Simulation summary

[r²SCAN+rVV10] lone W atom adsorbed on Cu(100) with both in-plane lattice constants expanded by 3% (remark: this method missed its lab check on metal adatoms; the adatom is metastable, as it's lower once it enters or rearranges the surface; functionals disagree on its spin): adsorption energy from the free atom (negative if bound) = -3.601 eV